When Hf₄InC₂S (space group No. 187) is calculated with phonons alone in PBEsol, at 300 K, the mean free path of electrons at 300 K is 16.2 nm. When Sr2Ca4In3N3 (space group Cmcm) is calculated with r²SCAN+rVV10, the energy of formation is -0.82 eV/atom. When AuTe2Br (space group Cmcm) is calculated with r²SCAN+rVV10, the energy of formation is -0.23 eV/atom. We ran phonons alone in PBEsol, at 300 K on the yttrium zirconium boride YZrB₄ (space group No. 191) and found that its mean free path of electrons at 300 K is 16.4 nm. We ran r²SCAN+rVV10 on lanthanum triiodide (space group No. 63) and found that its mean electron mass within the layers is 1.40 mₑ. When LiSn3 (space group Pm-3m) is calculated with DFT (r2SCAN), the volume is 24.6 Å³/atom. We ran r²SCAN+rVV10 on ThReCN2 (space group P4/mmm) and found that its density is 12.33 g/cm³, its cohesive energy is 6.92 eV/atom and its states at Fermi level is 0.262 per eV per atom. We ran PBEsol, for the best-conducting or the mean polarisation on ScBC (space group No. 187) (wavelength: 633, thickness: 10) and found that its energy of the lowest plasmon for the best-conducting or the mean polarisation is 20.61 eV. We ran DFT (PBE) on Sr3CuZnSb3 (space group R3) and found that its volume is 30.6 Å³/atom. When K3SrSn (space group Cmcm) is calculated with r²SCAN+rVV10, the volume is 57.8 Å³/atom. When LiLa2FeO6 (space group R-3) is calculated with r²SCAN+U, averaged at 300 K, the mean hole mass is 2.54 mₑ. When the lithium barium bromide LiBaBr₃ (space group No. 40) is calculated with r²SCAN+rVV10, the largest coupling of a longitudinal thickness vibration is 29.6 % and the largest longitudinal piezoelectric stress coefficient is 0.94 C/m².